First-principles data

According to rev-vdW-DF2, the band of the bend of CH bonded to two C and Hf (mixed with the C-C stretch of CH bonded to two C and Hf; umbrella of CH3 bonded to N; the highest in wavenumber of 6 such; 3 modes per cell) at the reacting site before the step O-Hf(C5H5)(NMe2)(OH)* + H2O → O-Hf(C5H5)(OH)2* + HNMe2 (earlier: HfCp(NMe2)3 binds at O-H and loses NMe2 as HNMe2, then H2O replaces the grafted group's NMe2 with OH, releasing HNMe2) on α-cristobalite SiO2(101) slab bearing 4.9 single silanols (≡Si-OH) per square nanometer of surface (1.6 nm² cell) (remark: such values missed their lab check in r2SCAN+rVV10) has a harmonic freq. (intensity-weighted avg.) of 1423 cm-1.